DFT results

crystal	symmetry	theory	maximum local moment m_max [μB]	saturation magnetisation μ_0M_s [T]
Li5MnO3 (lithium manganese oxide)	No. 11	DFT (PBE)	3.33	0.00